According to HSE06@PBE, hexagonal ordered Mg0.75Zn0.25O [#187] has a computed bandgap energy of 4.01 eV.

At the PET-OMat-S (machine-learned potential) level, monoclinic CoSb2 [P21/c] (+3% biaxial strain in the (001) plane, other dimensions held) shows an energy relative to the unstrained structure of 25.44 meV/atom and an avg. in-plane stress (+ = tension) of 6.196 GPa.

At the PET-OMAD-S+D3(BJ) (machine-learned potential) level, hexagonal Sc5AlN6 [#187] shows a G_Hill of 77.64 GPa, a Young's modulus (Voigt–Reuss–Hill average) of 203.0 GPa and a Poisson's ratio (Voigt–Reuss–Hill average) of 0.307.

According to r2SCAN+D3(BJ), Nb2S3Te [Pmn21] has a heat of formation of -1.09 eV per atom.